| compound | symmetry | case | theory | remark | result |
|---|---|---|---|---|---|
| m-hafnium dioxide | - | Ti(Hf)–V(O) pair, charge -2, spin 1, on the O site with 4 Hf at a mean 2.20 Å, about C1 symmetry, nucleus: O with 2 Hf at 1.98 to 2.04 Å and 1 Ti at 2.17 Å, 2.17 Å from the atom with the most spin | HSE06 | - | isotropic ¹⁷O hyperfine coupling a 2.58 MHz; axial ¹⁷O hyperfine coupling b (A∥ = a + 2b) -0.65 MHz; net spin on the atom (in its Voronoi cell) 0.034 electrons; net s spin on the atom (in its PAW sphere) -0.001 electrons |
| alpha-quartz silicon(IV) oxide | P3₂21 | F(O)–Hᵢ pair, charge -1, spin 1/2, about C1 symmetry, nucleus: O with 2 Si at 1.59 to 1.71 Å, 3.02 Å from the atom with the most spin | HSE06 | this charge is never the stable one | isotropic ¹⁷O hyperfine coupling a -10.2 MHz; axial ¹⁷O hyperfine coupling b (A∥ = a + 2b) -3.24 MHz; quadrupole coupling eQVzz/h of ¹⁷O -5.63 MHz; field-gradient asymmetry η 0.21; net spin on the atom (in its Voronoi cell) 0.028 electrons; net s spin on the atom (in its PAW sphere) 0.001 electrons |
| α-Al2O3 | R-3c | Ge on Al's site next to interstitial H, charge -1, spin 1/2, about C3 symmetry, nucleus: O with 3 Al at 1.83 to 1.91 Å and 1 Ge at 1.95 Å, 1.95 Å from the atom with the most spin, mean of 3 alike | r2SCAN on HSE06 geometries | in a test radical the isotropic part was over 25% off the all-electron value | isotropic ¹⁷O hyperfine coupling a -57.5 MHz; axial ¹⁷O hyperfine coupling b (A∥ = a + 2b) -11.2 MHz |